HSE06 run on monoclinic zirconium dioxide, defect pair of a Hf atom occupying a Zr lattice site and a Ti atom occupying a Zr lattice site, charge -1, spin 1/2, about C1 symmetry finished: net spin on all the Hf atoms = 0.00 electrons, net spin on all the O atoms = 0.07 electrons, net spin on all the Ti atoms = 0.90 electrons, net spin on all the Zr atoms = 0.02 electrons
HSE06 run on bixbyite indium(III) oxide in Ia-3, defect pair of a Hf atom occupying an In lattice site and a Mg atom occupying an In lattice site, charge +1, spin 1/2, on the In site with 6 O at a mean 2.18 Å and the In site with 6 O at a mean 2.19 Å, about C1 symmetry finished: net spin on all the Hf atoms = 0.00 electrons, net spin on all the In atoms = -0.03 electrons, net spin on all the Mg atoms = 0.00 electrons, net spin on all the O atoms = 1.03 electrons
HSE06 run on HZO in Pc, defect pair of a Sc atom occupying a Hf lattice site and a W atom occupying a Hf lattice site, polar orthorhombic phase, Hf and Zr in alternate (001) planes, charge 0, spin 1/2, about C1 symmetry finished: net spin on all the Hf atoms = 0.01 electrons, net spin on all the O atoms = 0.21 electrons, net spin on all the Sc atoms = 0.00 electrons, net spin on all the W atoms = 0.75 electrons, net spin on all the Zr atoms = 0.03 electrons
HSE06 run on monoclinic HfO2 in P21/c, Mg on Hf's site next to S on O's site, charge +1, spin 1/2, on the O site with 3 Hf at a mean 2.08 Å, about C1 symmetry (remark: this charge is never the stable one) finished: net spin on all the Hf atoms = 0.03 electrons, net spin on all the Mg atoms = 0.00 electrons, net spin on all the O atoms = 0.37 electrons, net spin on all the S atoms = 0.61 electrons